Calculated properties

Compound	Symmetry	Case	Functional	Remark	Result
Ba2KO6I	R-3, No. 148	neutral oxygen vacancy (V_{O}), 30-atom cell, from the pure elements	HSE06	doubtful: it includes the strain energy of another functional's geometry	energy of formation 2.66 eV
Y8C2SeS3	C2/m	-	r²SCAN	-	cell volume per atom 23.2 Å³/atom
ordered Mg0.5Hg0.5O	R-3m, No. 166	silver-on-mercury substitution (Ag_{Hg}), 1 in 13	r²SCAN	-	a-axis lattice constant 3.188 angstrom; unit-cell parameter c 18.07 angstrom; avg. dopant–NN distance (2 neighbors) 1.976 angstrom; lattice volume change on a per-atom basis -0.570 %
Hf3Se4Te2	P3m1	neutral Se vacancy (site 3 of 4), 36-atom cell, from the pure elements	rVV10	-	energy of formation 3.93 eV